Simulation summary

rhombohedral Na₂LaO₆I (R3̄, rhombohedral), substitutional Gd on the La site, substituted fraction x = 1/7 by HSE06+SOC -> theoretical widest gap near the Fermi level 4.404 eV, theoretical gap between filled and empty levels 4.404 eV, net spin moment of the cell 6.951 μB, largest spin moment on one atom 6.793 μB, largest orbital moment on one atom, in size 0.011 μB
trigonal Y₂Sc₃InN₆ (P3m1, trigonal) by B1WC -> theoretical widest gap near the Fermi level 1.366 eV, theoretical gap between filled and empty levels 1.366 eV